Computed values

- dissociation of adsorbed SiClCH3 into adsorbed CH3 and SiCl on Si-terminated ZrSi2(021) (lattice parameters c < a < b): r2SCAN+rVV10//rev-vdW-DF2 (remark: not checked against measurements) reaction energy relative to isolated adsorbed species, without coadsorbate interactions -0.60 eV
- AuBa [Pnma, No. 62], relaxed using the r2SCAN functional, b the shortest axis and a the longest: HSE06 ballistic-limit conductance per cross-sectional area, current crossing the (001) plane 0.261 ×10¹⁵ S/m², ballistic-limit conductance per cross-sectional area, current crossing the (100) plane 0.249 ×10¹⁵ S/m², ballistic-limit conductance per cross-sectional area, current crossing the (010) plane 0.324 ×10¹⁵ S/m², ballistic-limit conductance per cross-sectional area, current crossing the (110) plane 0.308 ×10¹⁵ S/m², ballistic-limit conductance per cross-sectional area, current crossing the (101) plane 0.264 ×10¹⁵ S/m², ballistic-limit conductance per cross-sectional area, current crossing the (011) plane 0.300 ×10¹⁵ S/m²
- amorphous In-Zn-O with In:Zn = 5:1, In atom (bonded to 5 O at 2.06 to 2.29 Å), non-defective cell, melt-quench realization 1: r2SCAN with semicore states (remark: such values missed their lab check, which had only other elements; a learned potential made the glass) quadrupole coupling constant C_Q of ¹¹⁵In -292 MHz
- 2-atom nickel cluster supported on hydroxylated α-Al2O3(0001) bearing 15.3 bridging OH per square nanometre, not reacted with the substrate: rev-vdW-DF2 (remark: the same calculation in r2SCAN+rVV10 missed its lab check; may include a change of the surface itself) energy of the heaped or upright form less the flat-lying form -0.41 eV